First-principles data

As substituting for Si in the film (site 23, 7 Ti and 2 Si neighbors) of the amorphous Ti₀.₅₀Si₀.₅₀/Si contact (wide sample 7) by r2SCAN (VASP, relaxed) -> E_seg relative to the bulk -0.26 eV, ΔSBH for electrons 0.01 eV, dopant-induced volume change ΔV 3.39 Å3
chemisorbed O on 1 ML of Al on Ru-covered Pd(111) by r2SCAN (our DFT code, four layers) -> E_ads(O) from 1/2 to 1 ML -5.24 eV
oxygen migration along O–Si⁴⁺–O in amorphous SiO₂ (model B, site 1, Si–O–Si angles of 117° and 130°) by r2SCAN (VASP, relaxed, arrangements: 3) -> final-state energy relative to the initial state of the hop -0.08 eV
Σ = 3 (111) boundary in molybdenum with oxygen occupying interstice 2 (2-fold cell) by r2SCAN -> grain boundary segregation energy per defect -2.56 eV, grain boundary formation energy 0.87 J m⁻², GB expansion e_GB 0.391 Å, specific grain boundary resistance 0.743 fΩ m²
O adsorbed on a V/Cr/V(110) sandwich structure strained by +2% by the mean of r2SCAN and BEEF-vdW -> E_ads(O) from 1/2 to 1 ML -3.61 eV, ΔE for exchanging the top two layers in the presence of oxygen 0.44 eV/atom
a Σ13(320) grain boundary in Mo with its roomy atom taken out and its tight atom taken out by r2SCAN (our DFT code, on a learned potential's structure, mesh ang: 32) -> grain boundary segregation energy per defect -1.82 eV, grain boundary formation energy 3.112 J m⁻²
O/Lu(0001) by the mean of r2SCAN and BEEF-vdW -> energy of adsorption of oxygen at 1/4 ML surface coverage -6.32 eV, ΔE for exchanging the top two layers in the presence of oxygen 0.00 eV/atom
O–Si⁴⁺–O migration pathway of selenium around site 22 at the interface between Si(001) and SiO₂ (model A, Si–O–Si angles of 148° and 130°) by HSE06 -> energy barrier for the hop 0.67 eV
Rh Σ11(113) with B_i at GB site 1 by LDA (SIESTA, on a learned potential's structure, basis: double-ζ polarised, mesh ang: 28, transmission mesh ang: 130) -> specific grain boundary resistance 0.351 fΩ m²
Σ3(112) boundary in tungsten containing an interstitial hydrogen impurity at site 1 by r2SCAN -> grain boundary segregation energy per defect -0.61 eV, grain boundary formation energy 0.0500 J m⁻², GB expansion e_GB 0.185 Å
B for Si in plane 3 (site 2, with 4 Si as neighbours) at a contact of amorphous Ti0.50Si0.50 on Si, sample 10 by r2SCAN -> dopant-induced volume change ΔV -9.72 Å3, E_res after dopant removal 0.00066 eV, absolute residual ΔV after dopant removal 0.072 Å3
O-covered Pd(111) prepared by dosing 3 L of O₂ at 350 K by kinetic Monte Carlo on the mean of r2SCAN and BEEF-vdW -> O_ads coverage 0.03 ML
boron migrating along Si⁰-Ge-O at the germanium-substituted Si²⁺ site of the interface between (001)-oriented silicon and SiO₂ (structure A, entry no. 32, 2.36 Å Si-Si bond, 142° Si-O-Si angle) under an applied strain of -5.0% by r2SCAN (VASP, relaxed, arrangements: 3, mesh: 4, spin orbit: False) -> final-state energy relative to the initial state of the hop -0.640 eV
oxygen on a monolayer of Rh on Tc on Rh(111) by r2SCAN (our DFT code, free layers: 2, k points: 12, layers: 4) -> energy of adsorption of oxygen at 1/4 ML surface coverage -1.90 eV, O adsorption energy (θ = 1/4 → 1/2 ML) -1.19 eV
Si(+1)–O–Si(+3) pathway for silicon migration at the interface of (110)-oriented silicon with SiO₂ (structural model G, across 28: Si–O–Si = 150°) under an applied strain of -3.0% by HSE06 (CP2K, on relaxed structures, force limit: 0.02) -> energy barrier for the hop 2.05 eV
(112̄4) boundary between two Ru grains by LDA (CP2K, on a learned potential's structure, grid ry: 600, mesh ang: 28, transmission mesh ang: 130) -> specific grain boundary resistance 0.714 fΩ m²
oxygen on a monolayer of Al on Ru(0001) by r2SCAN (our DFT code, free layers: 2, k points: 12, layers: 4) -> E_ads(O) from 1/2 to 1 ML -4.79 eV
Mo Σ5(310) GB with C_i (site 1) + O_i (site 3) by LDA (CP2K, on a learned potential's structure) -> specific grain boundary resistance 1.445 fΩ m²
oxygen on Ti(0001), after 300 L of O2 at 600 K by kinetic Monte Carlo on BEEF-vdW (VASP) -> O_ads coverage 1 ML
B hopping along Si²⁺-O-Si⁴⁺ at a Si(001)/SiO2 interface, model A (across 27: Si-O-Si 161°) with charge +1 by HSE06 (CP2K, on a learned potential's structure) -> E_form vs. the atom in crystalline Si and a host of equal charge 1.49 eV
Si-site As at the junction of amorphous Ti₀.₅₀(Si,Ge)0.50 with Si₀.₅Ge₀.₅ (sample no. 7, layer 3, site no. 1, local environment: 3 Ge, 1 Si) by HSE06 + spin-orbit coupling -> E_seg relative to the bulk -0.68 eV, ΔSBH for electrons -0.960 eV
O₂ on O-covered Rh(111) (θ_O = 1/4 ML) at a strain of -2% by r2SCAN (our DFT code, free layers: 2, k points: 12, layers: 4) -> E_act (O₂ diss.) 0.00 eV, adsorption energy of dissociatively adsorbed O₂ -2.80 eV, Φ before O₂ adsorption 5.82 eV
S in a void of the film (site 1, with 4 Ti, 2 Ge and 1 Si as neighbours) at a contact of amorphous Ti0.62(Si,Ge)0.38 on Si0.5Ge0.5, sample 4 by r2SCAN -> dopant-induced volume change ΔV 11.6 Å3, E_res after dopant removal 0.00030 eV, absolute residual ΔV after dopant removal 0.019 Å3
As hopping along Si²⁺-NH(for O)-Si⁴⁺ at a rough Si(001)/SiO2 interface (across 6: Si-O-Si 132°) by HSE06 (CP2K, on relaxed structures, arrangements: 3, auxiliary basis: admm-tz2p, mesh: 1, test path: True) -> energy barrier for the hop 1.70 eV
oxygen on +1.35%-strained Ir_ML/Os/Ru(0001) by the mean of r2SCAN and BEEF-vdW -> energy of adsorption of oxygen at 1/4 ML surface coverage -1.45 eV, O adsorption energy (θ = 1/4 → 1/2 ML) -1.13 eV, E_ads(O) from 1/2 to 1 ML -0.21 eV, ΔE for exchanging the top two layers in the presence of oxygen -0.11 eV/atom
the insertion of AlH into H3Si-GeH3 by CCSD(T) at the basis limit -> insertion barrier height 49.59 kJ/mol, energy change of the reaction -125.62 kJ/mol
COF2 exchanging with H3Si-OSiH3 by CCSD(T) at the basis limit -> activation barrier 1.425 eV, reaction energy -0.619 eV
O-covered W(110) prepared by dosing 1.35 L of O₂ at 350 K by kinetic Monte Carlo on BEEF-vdW (VASP) -> O_ads coverage 0.30 ML
H₃C–SiH₃ bond insertion by B(OH) by CCSD(T) (PySCF, basis: def2-TZVPD) -> singlet–triplet gap of the inserting species 292.60 kJ/mol
Σ27(115) Co GB with O_i in cavity 1 by r2SCAN (our DFT code, mesh ang: 32) -> grain boundary segregation energy per defect -1.04 eV, grain boundary formation energy 0.17 J m⁻²
B hopping along Si⁰-Si³⁺-S(for O) at a Si(110)/SiO2 interface, model E (entry 4: Si-Si 2.34 Å, Si-O-Si 124°) at -3.0% strain with charge +1 by r2SCAN (VASP, on a learned potential's structure) -> final-state energy relative to the initial state of the hop 0.03 eV
oxygen on +1%-strained Re_ML/Mo(110) by r2SCAN (our DFT code, cutoff ev: 700, free layers: 2, k points: 12, layers: 4) -> E_ads(O) from 1/2 to 1 ML -2.98 eV